DFT results

| Compound | System | Functional | Remark | Result |
|---|---|---|---|---|
| the first transition state in the aqueous cleavage of the Si-O bond of Si(OH)2F-OSiH3 (a cluster model of SiO2) by NH3 | 3 further explicit waters, etchant at 1 mol/L, associative path; at this point: Si-N forms | B3LYP-D4/C-PCM | - | Si–O(leaving group) distance 1.623 Å; imaginary frequency (absolute value) 68 cm⁻¹; internuclear distance of the nascent Si–N bond 2.694 Å; angle θ between the incipient bond and the bond to the leaving group (LG) 80 degrees |
| gas-phase dissociative ionization e⁻ + S(OH)(OEt) → S(OH)⁺ + OEt + 2 e⁻ | - | r2SCAN-D4//ωB97X-D3(BJ) | not checked against measurements; a structure keeps a stray imaginary mode | thermochemical onset at 0 K 11.84 eV |